Simulation summary

[harmonic transition-state theory on rev-vdW-DF2] surface reaction (CH3)3CN_ads → CH3C(CH2)(CH3)N_ads + H_ads on Mo(110) with 7.1 × 10¹⁴ cm⁻² of preadsorbed Cl, A = 1.12 nm² (remark: this method missed its lab check on clean surfaces' barriers; the layer rearranges into a higher form than its reference, and a lower one may exist): log10 k_f(200 °C) in s⁻¹ = 3.6, log10 k_f(300 °C) in s⁻¹ = 5.2, log10 k_f(400 °C) in s⁻¹ = 6.3, 300 °C reverse rate constant per site at unit coverages, log10(k/s⁻¹) = 9.3
[r2SCAN] amorphous In-Zn-O with In:Zn = 1:3, O atom (bonded to 1 In and 3 Zn; 3.57 Å from the defect) at interstitial H (charge -1; as a hydroxyl; nearest metals Zn at 2.3 Å, Zn at 2.4 Å, Zn at 2.5 Å, Zn at 2.7 Å and Zn at 2.9 Å) (remark: such values missed their lab check; a learned potential made the glass; it may ionize in a larger cell; metals trap two of the electrons, and in HSE06 such forms are almost never as stable as charge +1; includes a lasting rearrangement of the glass): C_Q(¹⁷O) = -2.82 MHz, quadrupolar asymmetry parameter η_Q = 0.66
[PBEsol] wurtzite GaN alloyed with Yb at 4.17% of the cation sites, zero pressure, one Ga46Yb2N48 SQS, single-domain state (remark: not checked against measurements): C11 = 326 GPa, C12 = 127 GPa, C13 = 99 GPa, C33 = 351 GPa, C44 = 86 GPa
[rev-vdW-DF2 on r²SCAN+rVV10 geometries] a-SiC:H with 42 at.% H (modeled as Si40C44H60), one Kr atom, at one supercell's bottleneck, with a closest Kr–H contact of 2.28 Å and its centre 1.42 Å from the nearest atom of the empty host (remark: not checked against measurements; the glass is a bond-switching model): overall permeation barrier along the optimal minimum-energy path (MEP) through the glass, referenced to the isolated gas species = 3.15 eV, activation energy for diffusion, from the most stable site to the top of the easiest path through the glass = 2.40 eV
[r²SCAN ΔSCF on r²SCAN+rVV10 geometries] (101) surface of α-cristobalite SiO2 with a single-silanol density of 4.9 nm⁻², Hf atom (in C6H18HfN3; bonded to 3 N, and to 2 O of the surface) of the adsorbed product of the step O-H* + HfCp(NMe2)3 → O-Hf(NMe2)3* + CpH, 0.61 nm⁻² coverage (remark: not checked against measurements; the product may have lower forms; less sure for a transition metal in a compound): Hf 4f7/2 CLS (reference: Hf coordinated to 3 N and 5 C in a free CpHf(NMe2)3 molecule) = 0.58 eV, initial-state part of the Hf 4f7/2 shift (relative to Hf bonded to 3 N and 5 C in gaseous HfCp(NMe2)3) = 0.87 eV, final-state (screening) part of the Hf 4f7/2 shift (relative to Hf bonded to 3 N and 5 C in gaseous HfCp(NMe2)3) = -0.29 eV
[transition-state theory on optB88-vdW//r²SCAN+rVV10] clean (100)-oriented TiN surface, MoF6 adsorbed on a full inhibitor layer of butanethiol (bound by BuSH → C4H9S* + ½ H2; 5.6 per nm²), supercell area of 1.78 nm² (remark: not checked against measurements; its electronic state is in doubt; the adsorbed precursor is ionized, so this holds only at about one per cell; the reference layer relaxed to a lower form; with estimated vibrations): activation energy for molecular desorption from the Arrhenius equation at 400 °C = 0.77 eV, log10(k_des/s⁻¹) for molecular desorption at 250 °C = 7.8, log10(k_des/s⁻¹) for molecular desorption at 400 °C = 9.5, log10(k_des/s⁻¹) for molecular desorption at 550 °C = 10.6
[r²SCAN+rVV10] organosilicate glass (SiCOH) with CH3/Si = 2/3 (Si27C18O45H54 model), reaction Si-O + H2O → Si-OH + H-O of one molecule with one Si-O bond, local geometry of one site selected for a low transition state: Si–O 1.61 Å, Si–O–Si 133°, 4 O nearest neighbours at the attacked Si, 2 Si at the leaving O (remark: this method missed its lab check on reaction energies; the glass is a bond-switching model): Δ_rE relative to the infinitely separated molecule and glass, negative if exoergic = -0.18 eV
[HSE06] α-Al2O3 [R-3c], P on O's site, net spin 0 μB at charge +3 and 1 μB at charge +2, in a metastable form at charge +3 (remark: it has rearranged away from the named sites; one charge is never the lowest (negative U); such values missed their lab check): PL FWHM (0 K, electron capture, initial charge +3) = 0.76 eV